DFT results

With r2SCAN meta-GGA, we obtain for Ca3Pt2Ga2 [Pbcm] a N(E_F) including spin-orbit coupling of 0.39 per eV per atom.
Calculations on CaIrInSn [C2/m] with r2SCAN meta-GGA yield a N(E_F) including spin-orbit coupling of 0.41 per eV per atom.
Calculations on YbGaGe [P63/mmc] with r2SCAN meta-GGA yield a N(E_F) including spin-orbit coupling of 1.04 per eV per atom.
With r2SCAN meta-GGA, we obtain for Sr₃PtAg₃ [C2/m] a N(E_F) including spin-orbit coupling of 0.41 per eV per atom.
Calculations on TiW₂Se₂S₄ [P3m1] with r2SCAN+rVV10 yield a N(E_F) including spin-orbit coupling of 0.07 per eV per atom.
With r2SCAN meta-GGA, we obtain for Sr₂AuIn₃ [Cm] a N(E_F) including spin-orbit coupling of 0.48 per eV per atom.
Calculations on TaNi₆In [P4/mmm] with r2SCAN meta-GGA yield a N(E_F) including spin-orbit coupling of 0.13 per eV per atom.
Calculations on MgNiPtAl [F4̄3m] with r2SCAN meta-GGA yield a N(E_F) including spin-orbit coupling of 0.47 per eV per atom and a cohesive energy with SOC of 4.46 eV/atom.
Calculations on SrPt₃Si₂ [P6/mmm] with r2SCAN meta-GGA yield a N(E_F) including spin-orbit coupling of 0.57 per eV per atom.
With r2SCAN meta-GGA, we obtain for FePt6Al [P4/mmm] a N(E_F) including spin-orbit coupling of 0.72 per eV per atom and a cohesive energy with SOC of 5.37 eV/atom.
With r2SCAN meta-GGA, we obtain for Pd5AuH4 [C2/m] a N(E_F) including spin-orbit coupling of 0.24 per eV per atom.
Calculations on Hf₂Mn₃Ir [R3̄m] with r2SCAN meta-GGA yield a N(E_F) including spin-orbit coupling of 0.74 per eV per atom and a cohesive energy with SOC of 5.19 eV/atom.
With r2SCAN meta-GGA, we obtain for Sr₃PtP₄ [Immm] a N(E_F) including spin-orbit coupling of 0.16 per eV per atom.
With r2SCAN+rVV10, we obtain for Cu3SiTe4 [I-42m] a N(E_F) including spin-orbit coupling of 0.47 per eV per atom.
With r2SCAN+rVV10, we obtain for Ca2Zn3Bi4 [Cmce] a N(E_F) including spin-orbit coupling of 0.34 per eV per atom.
Calculations on Zr3Bi2 [Pnma] with r2SCAN+rVV10 yield a N(E_F) including spin-orbit coupling of 0.55 per eV per atom.
Calculations on Pt2Zn13 [P-1] with r2SCAN meta-GGA yield a N(E_F) including spin-orbit coupling of 0.21 per eV per atom and a cohesive energy with SOC of 2.17 eV/atom.
With r2SCAN meta-GGA, we obtain for Ti₂TaPd₃ [Cmmm] a N(E_F) including spin-orbit coupling of 0.79 per eV per atom.
Calculations on UPtGa₅ [P4/mmm] with r2SCAN meta-GGA yield a N(E_F) including spin-orbit coupling of 0.44 per eV per atom.
Calculations on Pd₆SnTeS [I4mm] with r2SCAN meta-GGA yield a N(E_F) including spin-orbit coupling of 0.51 per eV per atom.
Calculations on LaMgSnBi [Pmmm] with r2SCAN+rVV10 yield a N(E_F) including spin-orbit coupling of 0.55 per eV per atom.
With r2SCAN meta-GGA, we obtain for Sn₂AsS [R3̄m] a N(E_F) including spin-orbit coupling of 0.50 per eV per atom.
With r2SCAN meta-GGA, we obtain for Ca₃Rh₄Sn₄ [I4̄3m] a N(E_F) including spin-orbit coupling of 0.42 per eV per atom.
With r2SCAN+rVV10, we obtain for CuGaZrTe3 [P21/m] a N(E_F) including spin-orbit coupling of 0.03 per eV per atom.